DFT results

Compound  Symmetry  Case  Theory  Remark  Result
RbNbO3 (rubidium niobate)  R3m, no. 160  in the unit cell of KNbO3  MACE-MPA-0 (machine-learned potential)  -  bulk modulus 117 GPa
In2Ga3As2Sb3  R3m, no. 160  (0001) in-plane biaxial strain of +1.6%, no out-of-plane cell relaxation  GGA-PBEsol  -  ΔE vs. the undeformed cell 5.205 meV per atom; mean in-plane stress σ_∥ (positive = tensile) 1.845 GPa
rock-salt cadmium(II) telluride  Fm-3m, no. 225  -1.5% biaxial strain parallel to (111)  optB88-vdW  -  average DOS within approximately ±0.2 eV of the Fermi level 0.500 states/eV per atom; Fermi-surface average of v_F 5.636 10⁵ m/s
sodium indium arsenide (NaInAs)  P-1, no. 2  -  GGA-PBEsol  -  cell volume per atom 24.7 Å³/atom
mercury tungsten nitride (Hg3WN4)  I-42m, no. 121  uniaxial [001] strain of +2%  GGA-PBEsol  -  average DOS within approximately ±0.2 eV of the Fermi level 0.153 states/eV per atom; ΔE vs. the undeformed cell 1.080 meV per atom; σ (uniaxial, tension positive) 1.183 GPa
InGa2BAs4  R3m, no. 160  -  mBEEF  doubtful: it includes the strain energy of another functional's geometry  ΔH_f -0.11 eV atom⁻¹
Pb6S2SeTe3  C2/m, no. 12  +0.75% biaxial strain parallel to (001)  MN12-SX  -  calculated smallest valence-to-conduction band gap at the same k-point 1.352 eV; median energy of optical transitions 3.078 eV
actinium chromium aluminum oxide (Ac2CrAlO6)  P4/mmm, no. 123  -  GGA-PBEsol  not the ground state  cell volume per atom 11.6 Å³/atom